Computed values

compound	space group	theory	result
V2Pd	P4/nmm	r2SCAN	logarithmic volume derivative of the magnetic moment 7.76; bulk modulus −V(∂P/∂V) 166 GPa
HfCuGa	P6_3/mmc	r2SCAN	volume 16 Å3/atom
Cu2Ga2Te3Se	C2	r²SCAN+rVV10	VBM-referenced center of mass of the occupied Te 5s partial DOS -11.87 eV; Te 5p electron count per atom (filled states) 4.4; VBM-referenced center of mass of the occupied Te 5p partial DOS -3.40 eV; Se 4p electron count per atom (filled states) 4.6; VBM-referenced center of mass of the occupied Se 4p partial DOS -4.05 eV
C18H4Cl4N4S4	P-1	r²SCAN+rVV10	energy separation between the two highest valence bands 1.32 eV
Rb2SrPuBr8	P2/m	r²SCAN+rVV10	mh at 7° to the (001) plane normal 16 mₑ
C16H18OS	P-1	r²SCAN+rVV10	Vzz at the O nucleus 16.2 ×10²¹ V/m²; asymmetry parameter η of the O EFG tensor 0.29; magnitude of CQ(O) 10.0 MHz; highest pure quadrupole resonance frequency of oxygen 2.96 MHz; Vzz at the S nucleus -18.7 ×10²¹ V/m²; asymmetry parameter η of the S EFG tensor 0.34
C16H13ClINO	P-1	r²SCAN+rVV10	volume 11 Å3/atom
CuFe3Cr8S16	P-4m2	r2SCAN	Cu magnetic moment -0.10 Bohr magnetons